Computed values

AgCdLi$_{2}$ (100) surface (F$\bar{4}$3m), 6.9 Å slab by GGA-PBEsol (remark: doubtful) → DOS within ~0.2 eV of E$_{F}$ 0.464 states/eV per atom